First-principles data

* rhombohedral LiAgSb₂O₆ in R32: MACE-MPA-0 (machine-learned potential) bulk modulus 145 GPa
* cubic Mn₃Ir₂₀B₆ in Fm3̄m: PBE lattice constant a 11.44 Å
* monoclinic Ir₂CoAl₃ in C2/m, +2.4% uniaxial strain along [010]: r2SCAN largest spin moment on one atom 0.924 μB
* rock-salt LiBr in Fm-3m, +1.8% shear strain between [001] and [110]: PBEsol energy relative to the unstrained cell 0.394 meV/atom, shear stress 0.355 GPa